Calculations on C4H20Cl6Ir2O6 (space group P-1) with rVV10 (remark: doubtful) yield a direction-averaged hole mass m_h (harmonic mean) of 8.371 mₑ.
With r²SCAN, we obtain for Ge5STe4 (space group Imm2) a direction-averaged hole mass m_h (harmonic mean) of 0.150 mₑ.
Calculations on K4Sn4As2SbP (space group Cm) (on the lattice of K4Pb4As2SbP) with GGA-PBEsol yield a direction-averaged hole mass m_h (harmonic mean) of 0.369 mₑ.
With r²SCAN, we obtain for BeCd2SSe2 (space group Imm2) a direction-averaged hole mass m_h (harmonic mean) of 0.340 mₑ, a Voigt–Reuss–Hill shear modulus of 21.71 GPa, an isotropic Young's modulus in the Voigt–Reuss–Hill (VRH) scheme of 58.44 GPa, a Poisson's ratio (Hill) of 0.346 and a longitudinal sound speed in the polycrystalline material of 4.289 km s⁻¹.
Calculations on K2NiF4-type dicalcium germanate (+0.75% biaxial strain in the (100) plane) with r²SCAN yield a direction-averaged hole mass m_h (harmonic mean) of 1.298 mₑ, a median optical transition energy of 9.751 eV, an E_strained − E_unstrained of 1.156 meV/atom and an average in-plane stress (σ_xx + σ_yy)/2 (tensile > 0) of 2.445 GPa.
Calculations on RbHg2ScTe4 (space group I222) (+2.25% shear strain between [010] and [100]) with HLE16 yield a direction-averaged hole mass m_h (harmonic mean) of 2.408 mₑ.
With r²SCAN+D3(BJ), we obtain for WSCl4 (space group P-1) (remark: doubtful) a direction-averaged hole mass m_h (harmonic mean) of 3.285 mₑ.
With r²SCAN+D3(BJ), we obtain for Bi2S2Se (space group R3m) a direction-averaged hole mass m_h (harmonic mean) of 0.476 mₑ, a Voigt–Reuss–Hill shear modulus of 21.57 GPa, an isotropic Young's modulus in the Voigt–Reuss–Hill (VRH) scheme of 53.75 GPa, an elastic stiffness c11 of 93.67 GPa and an elastic stiffness c12 of 26.54 GPa.
Calculations on MgTiP2O8 (space group C2/m) with r²SCAN (remark: doubtful) yield a direction-averaged hole mass m_h (harmonic mean) of 2.440 mₑ.
Calculations on ZnSnSe (space group R3m) with r²SCAN (remark: doubtful: it relaxed to a cell whose proportions differ from the given one's by over 8%) yield a direction-averaged hole mass m_h (harmonic mean) of 0.738 mₑ.
Calculations on MgBi2O4 (space group C2/m) (on the lattice of CdBi2O4) with r²SCAN+rVV10 (remark: doubtful) yield a direction-averaged hole mass m_h (harmonic mean) of 1.008 mₑ.
Calculations on C2H8N4O3 (space group P2_1/c) (at 2 GPa) with r²SCAN+D4 yield a direction-averaged hole mass m_h (harmonic mean) of 3.155 mₑ.
Calculations on ZnSiO3 (space group Amm2) with SOGGA (remark: doubtful) yield a direction-averaged hole mass m_h (harmonic mean) of 1.797 mₑ.
Calculations on C8H8ClNO6 (space group P-1) (at 2 GPa) with HSE06+D3 (remark: doubtful) yield a direction-averaged hole mass m_h (harmonic mean) of 3.310 mₑ.
Calculations on Pb4SnSe3Te2 (space group R-3m) with r²SCAN+rVV10 (remark: doubtful) yield a direction-averaged hole mass m_h (harmonic mean) of 0.103 mₑ.
With GGA-PBEsol, we obtain for Ge6SSe3Te2 (space group P3m1) (+3% biaxial strain in the (0001) plane, other dimensions held) a direction-averaged hole mass m_h (harmonic mean) of 0.169 mₑ and an average in-plane stress (σ_xx + σ_yy)/2 (tensile > 0) of 3.746 GPa.